Computed values

r2SCAN meta-GGA predicts that Te2 V1 in R3m has a largest atomic moment of 1.25 μB, a magnetisation of 0.00 T and a lead of parallel spins over the best other order of -2 meV per magnetic atom. r²SCAN+U gives Ba4Mn3SnO12 in R-3m a largest atomic moment of 2.59 μB, a magnetisation of 0.00 T and a lead of parallel spins over the best other order of -27 meV per magnetic atom. r2SCAN meta-GGA predicts that Cr1 Fe2 Ga1 Ge2 in Cmmm has a largest atomic moment of 2.26 μB, a magnetisation of 0.79 T, a size of the spin polarisation at Fermi level of 38 % and a lead of parallel spins over the best other order of 12.5 meV per magnetic atom. r2SCAN meta-GGA predicts that EuRh2P2 in I4/mmm has a largest atomic moment of 6.83 μB, a magnetisation of 0.00 T, a size of the spin polarisation at Fermi level of 0.0 % and a lead of parallel spins over the best other order of -25 meV per magnetic atom. DFT (PBE) gives Cu1 Fe1 O4 Rb2 in I-4 a largest atomic moment of 2.35 μB, a magnetisation of 0.26 T, a size of the spin polarisation at Fermi level of 100 % and a lead of parallel spins over the best other order of 67 meV per magnetic atom. r2SCAN meta-GGA gives Co4 Ni1 Y1 in P-6m2 a largest atomic moment of 1.86 μB, a magnetisation of 0.95 T, a size of the spin polarisation at Fermi level of 57 % and a lead of parallel spins over the best other order of 67.3 meV per magnetic atom. r²SCAN+U+rVV10 predicts that γ-CrO(OH) in Cmc21 has a largest atomic moment of 2.46 μB, a magnetisation of 0.00 T and a lead of parallel spins over the best other order of -1 meV per magnetic atom. r2SCAN meta-GGA predicts that In1 Lu2 Ni1 in Fm-3m has a largest atomic moment of 0.57 μB, a magnetisation of 0.00 T, a size of the spin polarisation at Fermi level of 0.0 % and a lead of parallel spins over the best other order of -18.8 meV per magnetic atom. r²SCAN+U predicts that F7 Mo2 Rb1 in Fm-3m has a largest atomic moment of 1.76 μB, a magnetisation of 0.00 T and a lead of parallel spins over the best other order of -90 meV per magnetic atom. r²SCAN+U gives Cr2 F6 K1 in Fdd2 (remark: the magnetic order is undecided) a largest atomic moment of 3.13 μB, a magnetisation of 0.57 T and a lead of parallel spins over the best other order of 0.0 meV per magnetic atom. r2SCAN meta-GGA gives Co1 Mo2 N3 in P-31m a largest atomic moment of 2.25 μB, a magnetisation of 0.00 T, a size of the spin polarisation at Fermi level of 0.0 % and a lead of parallel spins over the best other order of -13 meV per magnetic atom. r2SCAN meta-GGA predicts that NiMnS2 in Pmc21 has a largest atomic moment of 4.03 μB, a magnetisation of 0.46 T, a size of the spin polarisation at Fermi level of 100 % and a lead of parallel spins over the best other order of 39 meV per magnetic atom.